| Compound | Symmetry | Functional | Result |
|---|---|---|---|
| NaPb2Cl5 | Cmcm | r2SCAN+rVV10 | EFG V_zz (Na) -0.22 ×10²¹ V/m²; EFG asymmetry parameter η at the Na site 0.53; unsigned quadrupole coupling constant (QCC) of Na 0.542 MHz; highest Na NQR frequency 0.283 MHz; EFG V_zz (Pb) -7.78 ×10²¹ V/m²; EFG asymmetry parameter η at the Pb site 0.57 |
| CeB12H12 | P31c | r2SCAN meta-GGA | electron band mass 4.90 m0 |
| farringtonite-type MgCo2(PO4)2 | - | r2SCAN+U | EFG V_zz (Mg) -1.38 ×10²¹ V/m²; EFG asymmetry parameter η at the Mg site 0.19; unsigned quadrupole coupling constant (QCC) of Mg 6.65 MHz; highest Mg NQR frequency 1.98 MHz; EFG V_zz (Co) -6.71 ×10²¹ V/m²; EFG asymmetry parameter η at the Co site 0.32 |
| Y2CoRuO6 | P21/c | r2SCAN meta-GGA | avg. spin mag. moment per Co (own + induced) 2.89 μ_B; avg. spin mag. moment per Ru (own + induced) 1.91 μ_B |